vanadium silicide VSi2 [P6222, hexagonal], Si excess of 0.2 at.%
functional: PBEsol + dilute-defect thermodynamics
remark: the same calculation in r2SCAN missed its lab check on diffusion in compounds
c-axis effective activation energy for diffusion mediated by Si vacancies at 300 °C, E_f + Em: 3.99 eV
apparent activation energy for diffusion parallel to c by the Si interstitial mechanism at 300 °C, formation and migration energies combined: 4.40 eV
apparent activation energy for diffusion parallel to c by the V interstitial mechanism at 300 °C, formation and migration energies combined: 8.97 eV

acid-promoted hydrolysis of the Nb–N linkage in NbO(OH)2-NHNbO(OH)2, a molecular model of surface-oxidised niobium nitride, by H3O⁺ in the aqueous phase, reactants plus 3 explicit H2O, etchant conc. 1 M, hydrolysis route
functional: PBE0-D3(BJ)/SMD//B3LYP-D4
remark: this method missed its lab check; rough, as its top isn't a saddle; the metal has fewer neighbors than in many solids, so may react far more easily than its film; the metal may hold too few waters; ωB97M-V's barriers on metals are below measured ones; forms with a further bridge, which can be much lower, were left out
overall free-energy barrier ΔG‡ (25 °C, largest climb from the reactants or any earlier minimum): 26.4 kJ mol⁻¹
log10(k_Eyring/s⁻¹) per bond at 25 °C with 1 mol/L etchant: 8.2

Cu [Fm-3m, cubic], cleavage fracture on a (111) plane decorated with Sn_Cu substitutional defects, tin sheet concentration 4.52/nm², equivalent to 1 in every 4 primitive planar cells, neutral supercell, split at an interlayer distance of 2.06 Å and then relaxed, Sn on the exposed face
functional: r2SCAN meta-GGA
q_Bader(Sn): 0.27 e
shortest tin-copper distance: 2.609 Å
height h_Sn above the highest host surface atom: 0.65 Å

protonolysis reaction RhCl(CO)2 + HN(CH3)2 → Rh(N(CH3)2)(CO)2 + HCl in the gas phase
functional: ωB97X-D3(BJ)
S(products) − S(reactants) at 298 K and 1 bar: -29.0 J/(mol K)
zero-point energy difference (products minus reactants): -13.5 kJ mol⁻¹

gaseous Ru(allyl)2(CO)2, name: bis(allyl)dicarbonylruthenium
functional: B2GP-PLYP-D3(BJ)//ωB97X-D3(BJ)
remark: not checked against measurements
vertical ionization energy: 8.44 eV
adiabatic ionization potential: 7.68 eV
AEA with rearrangement upon electron attachment: 0.29 eV
VDE of the rearranged anion: 1.76 eV

low-cristobalite SiO2(101) carrying 4.9 single silanol (≡Si–OH) sites per nm², etch step (*O)3Zr(OH) + HCl(g) → (*O)3ZrCl + H2O(g) (HCl replacing OH; Zr in place of the reacting Si atom), supercell cross-section 1.63 nm²
functional: HSE06-D3(BJ)//r2SCAN+rVV10 with a ωB97M-V cluster correction
remark: r2SCAN+rVV10 missed its lab check on barriers; a higher saddle may lie on the way; the saddle covers only a later part of the step; the saddle covers only part of the step; the saddle may be that of another motion
reverse activation barrier with respect to the adsorbed final state: 0.08 eV

reaction Mo(CH2CHCH2)Cp(CO)* → MoCp(CO)* + CH2CHCH2* on Mo(111)
functional: rev-vdW-DF2
remark: further bonds break past the saddle
transition-state Mo–C bond length for the bond being broken: 3.02 Å
modulus of the imaginary harmonic frequency of the transition structure on a rigid slab: 52 cm⁻¹
q_Bader(ads) at the TS: -2.28 e
ZPE correction to Ea,fwd: -0.10 eV

first intermediate in the aqueous cleavage of the Si-O bond of Si(OSiH3)F2-OSiH3 (a cluster model of SiO2) by HF2⁻ with NH4⁺, 3 further explicit waters, etchant at 1 mol/L, its parts already together, associative path; at this point: adduct
functional: ωB97M-V/SMD//B3LYP-D4
Wiberg index of the scissile Si–O bond to the leaving group: 0.66
intrinsic atomic orbital partial charge on the central silicon atom: 1.99 e
q_IAO(leaving O): -1.00 e

non-crystalline InGaZnO4 formed by cooling at 3 kelvin per picosecond, Ga atom (with a share of the trapped electrons; neighbours O at 1.84, 1.86 and 1.92 Å; nearest metal In at 2.63 Å; 1.71 Å from the defect) at an O vacancy holding one H (charge -1; as H on metal; the missing O was bonded to 2 In, 1 Ga and 1 Zn; nearest metals Zn at 1.7 Å, Ga at 1.7 Å, In at 2.0 Å, In at 2.3 Å and Zn at 3.2 Å)
functional: HSE06 ΔSCF on r2SCAN geometries
remark: not checked against measurements; a learned potential made the glass; it may ionize in a larger cell; metals trap two of the electrons, and in HSE06 such forms are almost never as stable as charge +1; without the cell's charged background, about 0.2 eV higher per unit of positive charge
XPS chemical shift ΔEb of the Ga 2p level relative to its mean in the defect-free film: -0.51 eV

splitting of Si(OSiH3)2(OH)–CH3 (a cluster mimicking low-k organosilica) at the Si–C bond by HF under aqueous conditions, 3 extra explicit H2O, [etchant] = 1 M, associative pathway
functional: LC-ωPBE-D3(BJ)/SMD//B3LYP-D4
remark: this method missed its lab check
reactant-complex free energy at 25 °C, referenced to the free reactants: 26.5 kJ mol⁻¹
ΔG‡(TS1) relative to separated reactants (Si–F formation + 2 H transfers, 25 °C): 71.4 kJ mol⁻¹
ΔG of the adduct intermediate with respect to the separate reactants at 25 °C: 64.7 kJ mol⁻¹
G(TS2) − ΣG(isolated reactants) for Si–C bond breaking with H transfer at 25 °C: 174.4 kJ mol⁻¹
Gibbs free energy of the product complex relative to the separated reactants at 25 °C: -76.5 kJ mol⁻¹

single-atom Mn on a suspended graphene sheet with a 4O-substituted divacancy rim, transition-state structure for through-plane migration across the sheet
functional: r2SCAN+rVV10
sheet distortion energy (E_dist): 5.19 eV

gas-phase reaction AlEt2Cl + HF → AlEtFCl + C2H6
functional: ωB97M-V//PBE0-D3(BJ) in PySCF
reaction enthalpy ΔHr at T = 298 K: -188.5 kJ mol⁻¹